Calculated properties

Compound  Space group  System  Theory  Result
Co4CuAl5  P4/mmm  (101) surface, 11.1 Å film  HSE06  workfunction 4.17 eV
rock-salt YS  Fm-3m  (001) surface, 16.4 Å film  r²SCAN+SOC  workfunction 2.23 eV
ordered Cd₀.₅Zn₀.₅Te  Pmc2₁  (010) face, 7.7 Å thick layer  GW (G0W0@r²SCAN)  calculated lowest direct band-gap energy E_dir 3.168 eV
ordered Zr₀.₇₅Ti₀.₂₅O₂  P-43m  Nb substituting for Ti, 1 of 4 replaced  PBEsol  calculated largest spacing between adjacent energy levels near the Fermi level 3.410 eV; calculated occupied-unoccupied gap 0.000 eV
CoCs₃H₆  Fm-3m  neutral vacant Cs site (6-fold site), 30-atom supercell  PBEsol  largest local magnetic moment (spin contribution) 0.394 μ_B
Au₂CuSr  R-3m  (11-20) face, 11.1 Å thick layer  HSE06  workfunction 3.51 eV
CdZn4SeTe4  R3m  (11-20) surface, 6.4 Å film  HSE06  γ_surf 0.26 J/m^2
AgAs₂Ba₂Cu  Amm2  -  r2SCAN  volume per atom 31.1 Å³ per atom
Co₄Pd₃  P3m1  Ir substituting for Co (site 2 of 8), Ir doping level: 12.5%  r2SCAN  cell length a 2.670 Å; length of lattice vector c 29.70 Å; ⟨dNN⟩ (dopant site, 12-fold coordination) 2.685 Å; relative variation of the volume per atom 2.248 %
AlLuPd  P-62m  (10-10) face, 6.2 Å thick layer  r2SCAN  workfunction 3.16 eV
YZn₃  Pnma  (001) face, 14.9 Å thick layer  HSE06  DOS within ~0.2 eV of EF 0.470 states/eV per atom
AgGeRhS₄  Imma  neutral vacant Rh site, 28-atom supercell  HSE06  calculated largest spacing between adjacent energy levels near the Fermi level 0.436 eV; calculated occupied-unoccupied gap 0.000 eV; largest local magnetic moment (spin contribution) 0.288 μ_B